Computed values

[WC] Bi2Te2Se, sheet, +0.8% biaxial strain in its plane: mean electron effective mass = 0.09 electron masses
[GGA-PBE] SiGe5N8 [Pm, #6]: formation energy = -0.22 eV per atom
[DFT-LDA] BiSbSTe2, nanosheet (remark: doubtful): electron affinity = 5.04 eV
[GGA-PBEsol] Ti [Im-3m]: density of states within about 0.2 eV of the Fermi level = 2.154 states/eV per atom, mean Fermi velocity = 3.117 10⁵ m/s, energy relative to the hcp structure = 102.8 meV/atom
[r²SCAN+rVV10] hafnium titanium silicide HfTiSi [F-43m, #216]: density of states within about 0.2 eV of the Fermi level = 2.335 states/eV per atom, mean Fermi velocity = 1.693 10⁵ m/s
[PBE+U] Na2Ni2Ge2O7 [Ama2, #40]: net magnetic moment = 0.31 μB per atom
[LAK] niobium zirconium oxide NbZr2O6 [Immm, #71], -1.6% biaxial strain in the (001) plane: calculated band gap = 0.00 eV
[MACE-MPA-0 (machine-learned potential)] La2MnSiO6 [P4/mmm]: volume = 11.8 Å³ per atom